First-principles data

tetragonal TiVPt₁₄ (P4/mmm, tetragonal)
functional: r2SCAN
calculated band gap: 0.00 eV